Computed values

Task: estimate the HSE06-D3(BJ) on r2SCAN+rVV10 geometries result for one B atom on free-standing pristine monolayer 1H-WSe2 (remark: r2SCAN+rVV10 missed the one such barrier measured; bonds of the sheet break open; a lower site may be missing; the top is no saddle, but the path's highest minimum; only between two bound sites, not for getting free; partly strain, at r2SCAN+rVV10's lattice constant).
Answer: barrier to pass through the sheet from its deepest site 1.52 eV

Task: estimate the r2SCAN+rVV10 result for one O atom on free-standing pristine monolayer 1H-WSe2 (remark: r2SCAN+rVV10 missed the one such barrier measured; a lower site may be missing; the highest hop lies on one face, not in the crossing).
Answer: barrier to pass through the sheet from its deepest site 2.33 eV

Q: What does r2SCAN+rVV10 give for one Ti atom on free-standing pristine monolayer 1H-WSe2, at 4% biaxial tension (remark: not checked against measurements; may not be converged; assumes that the spin changes freely; at its deepest site the atom has taken the place of one W, which it pushed off)?
A: The penetration barrier through the sheet from the most stable site is 2.29 eV.